Al6AsNSb4 in #5 was studied in SevenNet-l3i5+D3(BJ) (machine-learned potential), where its Voigt–Reuss–Hill shear modulus equals 21.87 GPa, its Young's modulus (Voigt–Reuss–Hill average) equals 58.93 GPa and its Poisson's ratio from the Hill-averaged bulk and shear moduli equals 0.347.

Within PET-MAD-S 1.6 (machine-learned potential), As2GaIn4Sb3 in #119 is found to have a Voigt–Reuss–Hill shear modulus of 24.35 GPa, a Young's modulus (Voigt–Reuss–Hill average) of 62.56 GPa, an elastic stiffness c11 of 84.74 GPa, an elastic stiffness c12 of 21.55 GPa, an elastic stiffness c13 of 37.88 GPa and an elastic stiffness c33 of 71.32 GPa.